Computed values

When BaV₂O₆ [Pbam] is calculated with HSE06, the calculated lowest direct bandgap is 3.629 eV.
When KLaO₂ [R-3m] (at 2.5 GPa) is calculated with PBEsol, the calculated lowest direct bandgap is 3.666 eV.
We ran HSE06 on Al₂PSb [I-42d] and found that its calculated lowest direct bandgap is 1.810 eV.
We ran vdW-DF3-opt2 on Mg₇S₂Se₃Te₂ [R3m] and found that its calculated lowest direct bandgap is 1.326 eV.
We ran PBEsol on LaOF [F-43m] and found that its calculated lowest direct bandgap is 5.026 eV.
When CdGaAlSSe₃ [P1] (-2% biaxial strain in the (001) plane) is calculated with r2SCAN, the calculated lowest direct bandgap is 2.574 eV.
We ran HSE06 on BaLaBS₄ [C2/m] and found that its calculated lowest direct bandgap is 2.993 eV.
We ran PBEsol on YCdInO₄ [R3m] (on the lattice of ScCdInO4) and found that its calculated lowest direct bandgap is 1.376 eV.
We ran WC on MgHg₂Te₃ [Cmc2₁] and found that its calculated lowest direct bandgap is 0.491 eV.
When InGaSSe [P3m1] (+1.5% biaxial strain in the (0001) plane, other dimensions held) is calculated with HSE06+D3(BJ), the calculated lowest direct bandgap is 1.190 eV.
We ran GW (G0W0 from HSE06) on Sc₂S₂Te [Immm] (+3% biaxial strain in the (100) plane) and found that its calculated lowest direct bandgap is 2.727 eV.
We ran HSE06 on rhombohedral silver fulminate (AgNCO) and found that its calculated lowest direct bandgap is 4.306 eV.